Simulation summary

Ta1.25V0.75O5 (C2/c), random alloy by DFT (r2SCAN) → formation energy -2.82 eV atom⁻¹
Pt3In0.25Mn0.75 (Pm-3m), random alloy by DFT (r2SCAN) → formation energy -0.49 eV atom⁻¹
Bi6TeO12 (R-3) by r2SCAN+rVV10 → formation energy -1.34 eV atom⁻¹
Sc0.733Y0.267Se (Fm-3m), random alloy by DFT (r2SCAN) → formation energy -1.84 eV atom⁻¹
Ge0.489Sn0.511Te (Fm-3m), random alloy by r2SCAN+rVV10 (remark: The cell didn't keep the structure that is given, since the atoms of one kind of site moved 0.14 Å together, so its values are those of a distorted form) → formation energy -0.15 eV atom⁻¹
CeSe2Cl2 (C2/m) by r2SCAN+rVV10 → formation energy -1.76 eV atom⁻¹
Bi3P (R3m) by r2SCAN+rVV10 → formation energy 0.10 eV atom⁻¹
Y0.238Hf0.762NiAl (P-62m), random alloy by DFT (r2SCAN) → formation energy -0.64 eV atom⁻¹
rock-salt ytterbium monosulfide (Fm-3m) by DFT (r2SCAN) → formation energy -2.46 eV atom⁻¹ [expt.: formation enthalpy = -97.9 kcal/mol, or -2.12 eV/atom (298 K)]
Ni1.5Co1.5V2O8 (Cmce), random alloy by r2SCAN+U → formation energy -1.91 eV atom⁻¹
NiW0.25Mo0.75O4 (P2/c), random alloy by r2SCAN+U → formation energy -1.79 eV atom⁻¹
TiHf (75% Hf) (P6_3/mmc), random alloy by DFT (r2SCAN) → formation energy 0.03 eV atom⁻¹
La0.125Y0.875VO3 (Pnma), random alloy by r2SCAN+U → formation energy -3.28 eV atom⁻¹
layered perovskite Sr2VO4 by r2SCAN+U → formation energy -3.01 eV atom⁻¹
beta-PtO2 (Pnnm) by DFT (r2SCAN) → formation energy -0.62 eV atom⁻¹ [expt.: PtO2 (phase not stated): formation enthalpy = -134 kJ/mol (298 K)]
CeSnOSe2 (P4/nmm) by r2SCAN+rVV10 → formation energy -1.94 eV atom⁻¹
Zr2I3Br (Pmn2_1) by r2SCAN+rVV10 → formation energy -1.15 eV atom⁻¹
Ge0.938V0.062S (Pnma), random alloy by r2SCAN+rVV10 → formation energy -0.31 eV atom⁻¹
Mg3FeCl8 (C2/m) by r2SCAN+U+rVV10 → formation energy -1.92 eV atom⁻¹
SrW0.75Mo0.25O4 (I4_1/a), random alloy by DFT (r2SCAN) → formation energy -2.86 eV atom⁻¹
Fe0.5Al0.5F3 (R-3c), random alloy by r2SCAN+U → formation energy -3.25 eV atom⁻¹
MgVAlO4 (I41/amd), random alloy by r2SCAN+U → formation energy -3.01 eV atom⁻¹
GdAl0.25Ga0.75O3 (Pnma), random alloy by DFT (r2SCAN) → formation energy -3.09 eV atom⁻¹
Na3Cd2AsO6 (C2/m) by DFT (r2SCAN) → formation energy -1.57 eV atom⁻¹